Simulation summary

With HSE06, we obtain for a Te substitutional (Te$_{\mathrm{Ge}}$) in Ge (q = +2) (remark: from a small supercell, whose images affect the defect strongly) a distance between Te and its 4 nearest Ge neighbours of 2.70 Å and a longitudinal force constant Φ$_{L}$(Te–Ge) for the 4 Ge atoms nearest to Te of 4.0 eV/Å².